Calculated properties

K2IBr in Pmmn; r2SCAN+rVV10; formation enthalpy -1.8 eV atom⁻¹
Rh$_2$CoAl in P4/mmm; r2SCAN meta-GGA; formation enthalpy -0.5 eV atom⁻¹
V$_4$Rh$_5$Sb$_5$ in I-4; r2SCAN meta-GGA; formation enthalpy -0.5 eV atom⁻¹
Sc$_4$PdZn in P4/mmm; r2SCAN meta-GGA; formation enthalpy -0.4 eV atom⁻¹
YbOsB2 in Pnma; r2SCAN meta-GGA; formation enthalpy -0.6 eV atom⁻¹
CrP$_2$S$_6$ in R3; r2SCAN+rVV10; formation enthalpy -0.4 eV atom⁻¹
Re$_6$P$_{13}$ in R-3; r2SCAN meta-GGA; formation enthalpy -0.4 eV atom⁻¹
BaMg$_6$Bi$_4$ in I4/mmm; r2SCAN+rVV10; formation enthalpy -0.4 eV atom⁻¹
K$_3$Li$_2$HgF$_9$ in P-3m1; r2SCAN meta-GGA; formation enthalpy -2.4 eV atom⁻¹
Rb3AsS3 in P213; r2SCAN+rVV10; formation enthalpy -1.1 eV atom⁻¹
Y$_3$RhPt$_8$ in R3m; r2SCAN meta-GGA; formation enthalpy -0.9 eV atom⁻¹
RbAgH$_2$ in I-42d; r2SCAN meta-GGA; formation enthalpy -0.1 eV atom⁻¹
HfPdAu$_2$ in Pmmn; r2SCAN meta-GGA; formation enthalpy -0.6 eV atom⁻¹
Sr$_2$IrPdN in P4/mmm; r2SCAN meta-GGA; formation enthalpy -0.6 eV atom⁻¹
FrCm$_2$F$_8$ in C2/m; r2SCAN meta-GGA; formation enthalpy -3.7 eV atom⁻¹
Sr$_4$Rh$_7$P$_6$ in Im-3m; r2SCAN meta-GGA; formation enthalpy -0.8 eV atom⁻¹
CsUOsO$_6$ in Imma; r2SCAN meta-GGA; formation enthalpy -2.3 eV atom⁻¹
UIClF in R3m; r2SCAN+rVV10; formation enthalpy -2.5 eV atom⁻¹
NiGaCr$_4$Se$_8$ in F-43m; r2SCAN meta-GGA; formation enthalpy -0.8 eV atom⁻¹
CoNiP in F-43m; r2SCAN meta-GGA; formation enthalpy -0.5 eV atom⁻¹
Ta$_2$Nb$_{10}$RuAu$_3$ in Pmmm; r2SCAN meta-GGA; formation enthalpy -0.2 eV atom⁻¹
Cu$_5$Zn$_4$Te$_3$O$_{18}$ in C2/c; r2SCAN+U; formation enthalpy -1.2 eV atom⁻¹
Sr2ScMg3Sn4 in P-4m2; r2SCAN meta-GGA; formation enthalpy -0.5 eV atom⁻¹
C7H9NO4S in P-1; r2SCAN+rVV10; formation enthalpy -0.4 eV atom⁻¹
CsTlSiSeS$_2$ in C2/m; r2SCAN+rVV10; formation enthalpy -1.0 eV atom⁻¹
α-KNO3 in Pnma; r2SCAN meta-GGA; formation enthalpy -1.1 eV atom⁻¹; vs lab value: formation enthalpy -492.5 kJ/mol (298 K)
Ba$_2$Cu$_2$SbP in P-6m2; r2SCAN+rVV10; formation enthalpy -0.8 eV atom⁻¹
Mg$_3$Cu$_8$Sn in R3m; r2SCAN meta-GGA; formation enthalpy -0.1 eV atom⁻¹
C$_8$H$_{20}$N$_2$O$_9$ in C2/c; r2SCAN+rVV10; formation enthalpy -0.7 eV atom⁻¹
Y$_3$Mg$_2$Au$_3$In in Amm2; r2SCAN meta-GGA; formation enthalpy -0.8 eV atom⁻¹
C$_{13}$H$_7$F$_4$N in Pc; r2SCAN+rVV10; formation enthalpy -0.3 eV atom⁻¹
BaNi$_2$Sb$_2$ in C2/m; r2SCAN meta-GGA; formation enthalpy -0.6 eV atom⁻¹